Computed values

At the HSE12 level, the (110) facet of In3Ga2Te5 (I4/mmm) (12.1 Å film) shows a work function Φ of 4.56 eV. At the PBEsol level, a gallium substitutional on palladium in TiPdSi2 (P4/mmm) (25% Ga) shows a unit-cell parameter a of 3.961 Å, a cell parameter along the c axis of 3.550 Å, an average distance from the impurity site to the 12 nearest atoms of 2.718 Å and an atomic volume change ΔΩ/Ω0 of 0.758 %. According to PBEsol, the (10-11) facet of V2Mo3 (R-3m) (10.8 Å film) has a surface energy per unit area of 3.44 J/m^2. According to Stillinger-Weber (force field), Zn5Se3Te2 (R3m) has an elastic stiffness constant C44 of 23.58 GPa, a Poisson's ratio (Hill) of 0.319, an isotropic aggregate VP of 4.620 km/s, a S-wave velocity of the polycrystalline material of 2.381 km/s and a Debye temperature ΘD from the average sound velocity of 271.2 K. At the r²SCAN level, TaNb3Se3S3 (Pm) shows a V/N of 19.4 A^3/atom. According to PBEsol, the (001) facet of Ca4Mg (P-421c) (15.4 Å film) (remark: doubtful) has a near-Fermi-level density of states (DOS, window half-width ≈ 0.2 eV) of 1.246 states/eV per atom. At the PBEsol level, a neutral iodine vacancy in a sheet of cadmium(II) iodide (36-atom cell, I-rich) shows an E_f of 2.63 eV. At the r²SCAN+D3(BJ)-ATM level, the (001) facet of KZrF5 (Immm) (9.1 Å film) shows a conduction band minimum below the vacuum level of 3.21 eV. According to HSE06, the (11-20) facet of CsClF6 (R-3) (7.9 Å film) has a VBM depth below vacuum of 8.37 eV. According to r²SCAN, the (100) surface of K2PdS2 (Pbam) (6.8 Å film) has a conduction band minimum below the vacuum level of 1.48 eV. According to HSE06, the (11-20) facet of Zn4SSe3 (P3m1) (5.9 Å film) has a conduction band minimum below the vacuum level of 3.22 eV. According to r²SCAN+D4, the (11-20) surface of Al2PAs (R-3m) (5.4 Å film) has a work function Φ of 4.62 eV. According to HSE06, MgIrSn (P4/nmm) has a computed bandgap of 0.00 eV. According to r²SCAN-L, BaSn2Ge2 (I4/mmm) has a near-Fermi-level density of states (DOS, window half-width ≈ 0.4 eV) of 0.381 states/eV per atom. At the PET-OMat-S (machine-learned potential) level, the (010) facet of La3Pd2Sn4 (C2/m) (7.0 Å film) shows a surface energy per unit area of 0.85 J/m^2. According to HISS, a (110) film of PtCuAl (about 8 Å thick, with Ag for the outermost Cu) has a computed bandgap of 0.00 eV. At the PBEsol level, the (110) facet of TiWN (I41md) (4.5 Å film) shows a near-Fermi-level density of states (DOS, window half-width ≈ 0.2 eV) of 0.955 states/eV per atom. According to HSE06, LaRhSiN (P4/nmm) has a near-Fermi-level density of states (DOS, window half-width ≈ 0.2 eV) of 0.257 states/eV per atom. According to HSE06@PBE, the (001) facet of Ba2HfO4 (I4/mmm) (13.3 Å film) (remark: doubtful: the cell, or its vacuum, may be too small for this result) has a computed Eg (direct) of 4.214 eV. At the mBEEF level, HfZrIr6B (F-43m) shows a near-Fermi-level density of states (DOS, window half-width ≈ 0.4 eV) of 0.342 states/eV per atom and a mixing energy relative to Zr2Ir6B and Hf2Ir6B in the Fm-3m structure of 0.939 meV atom⁻¹. At the r²SCAN+SOC level, a two-dimensional structure of Mo2ReSSe5 (Cm) (1 layer) (remark: doubtful: it includes the strain energy of another functional's geometry) shows an E_f of -0.56 eV atom⁻¹. According to r²SCAN, a thin film exposing the (100) face of Rh6CoPt2 (about 11 Å thick (on the ordered crystal's own axes), with Ru for the outermost Rh) (remark: doubtful) has a work function Φ of 4.53 eV. At the HSE06 level, scheelite lutetium orthovanadate shows an E_f of -3.07 eV atom⁻¹. At the r²SCAN+rVV10 level, the (101) facet of Y5Ru4Ni (P4/mmm) (13.2 Å film) shows a near-Fermi-level density of states (DOS, window half-width ≈ 0.2 eV) of 0.626 states/eV per atom. According to PET-OMAD-S (machine-learned potential), Ru2OsP12 (P1) has an E_f of -0.50 eV atom⁻¹. According to HSE06, the (101) facet of MoCo3Al2 (P4/mmm) (7.9 Å film) has a work function Φ of 4.04 eV. According to r²SCAN+rVV10, Fe substituting for Ni (site 1 of 2) in Ni3Se4O10Cl2 (C2/m) (11.1% Fe) (remark: not the ground state; doubtful) has a computed maximum bandgap in the neighbourhood of the Fermi energy of 1.443 eV. At the HSE06 level, the (11-20) facet of BaAgP (P63/mmc) (4.4 Å film) shows a VBM depth below vacuum of 3.28 eV. At the HSE06 level, Sr substituting for Ba in BaB6 (Pm-3m) (1 in 8) shows a computed maximum bandgap in the neighbourhood of the Fermi energy of 0.381 eV and a computed electronic gap between occupied and empty levels of 0.381 eV. According to HSE06+D3, Zr4S7Se (Cm) has a computed Eg (direct) of 1.680 eV. At the PBEsol level, the (001) facet of ZrCoGe (Pnma) (7.1 Å film) shows a near-Fermi-level density of states (DOS, window half-width ≈ 0.2 eV) of 1.020 states/eV per atom. According to MACE-MPA-0 (machine-learned potential), a lead substitutional on titanium in ScHf2Zr4Ti (P4/mmm) (1 in 4) has an energy of substitution of -0.68 eV.